First-principles data

Ga2Al3P3Sb2(100) surface (space group Imm2), 8.1 Å thin film; HSEsol; E_vac − E_VBM 5.7 eV